First-principles data

formula	symmetry	case	theory	remark	result
WC	P-6m2	WC-type structure, in shear on (10-10) along [0001], other stresses relaxed	r2SCAN meta-GGA	-	stored elastic energy under 15.1% shear deformation 205.8 meV per atom; stored elastic energy under 17.5% shear deformation 256.8 meV per atom
NTi2	#136	anti-rutile-type structure, in tension along [100], other stresses relaxed	r2SCAN meta-GGA	-	energy relative to the unstrained structure at 30% tensile strain 438.8 meV per atom; energy relative to the unstrained structure at 32.5% tensile strain 490.0 meV per atom; energy relative to the unstrained structure at 35% tensile strain 540.6 meV per atom; energy relative to the unstrained structure at 37.5% tensile strain 590.5 meV per atom
O2Zr	#14	baddeleyite lattice, a < b < c, β = 99°, stretched along [100], other σij = 0	r2SCAN meta-GGA	-	energy relative to the unstrained structure at 1% tensile strain 0.8 meV per atom; energy relative to the unstrained structure at 2.5% tensile strain 5.1 meV per atom; energy relative to the unstrained structure at 5% tensile strain 20.9 meV per atom; energy relative to the unstrained structure at 7.5% tensile strain 46.8 meV per atom; energy relative to the unstrained structure at 8.8% tensile strain 63.3 meV per atom; energy relative to the unstrained structure at 10% tensile strain 81.8 meV per atom
HfSi2	#63	C49 structure, axes c < a < b, in shear on (100) along [001], other stresses relaxed	r2SCAN meta-GGA	-	stored elastic energy under 1.4% shear deformation 1.3 meV per atom; stored elastic energy under 3.5% shear deformation 7.9 meV per atom; stored elastic energy under 7% shear deformation 31.1 meV per atom; stored elastic energy under 10.5% shear deformation 68.1 meV per atom
CuI	#216	under uniaxial tension along [110], all other stress components relaxed	r2SCAN meta-GGA	-	energy relative to the unstrained structure at 1% tensile strain 0.3 meV per atom; energy relative to the unstrained structure at 2.5% tensile strain 2.2 meV per atom; energy relative to the unstrained structure at 5% tensile strain 8.7 meV per atom; energy relative to the unstrained structure at 7.5% tensile strain 18.9 meV per atom; energy relative to the unstrained structure at 10% tensile strain 32.2 meV per atom; energy relative to the unstrained structure at 12.5% tensile strain 47.8 meV per atom
Ni2Al3	P-3m1	D513 structure, in tension along [2-1-10], other stresses relaxed	r2SCAN meta-GGA	past the first instability in r2SCAN	energy relative to the unstrained structure at 17.5% tensile strain 227.9 meV per atom; energy relative to the unstrained structure at 20% tensile strain 281.2 meV per atom; energy relative to the unstrained structure at 22.5% tensile strain 335.4 meV per atom; energy relative to the unstrained structure at 25% tensile strain 389.4 meV per atom; energy relative to the unstrained structure at 27.5% tensile strain 442.4 meV per atom
AlAs	#216	under uniaxial compression along [111], all other stress components relaxed	r2SCAN meta-GGA	-	E_strain at 12% compressive strain 149.7 meV per atom; E_strain at 14% compressive strain 204.2 meV per atom; E_strain at 16% compressive strain 266.8 meV per atom; E_strain at 18% compressive strain 337.0 meV per atom
AlN	P63mc	wurtzite structure, in compression along [2-1-10], other stresses relaxed	r2SCAN meta-GGA	past the first instability in r2SCAN	E_strain at 14% compressive strain 301.1 meV per atom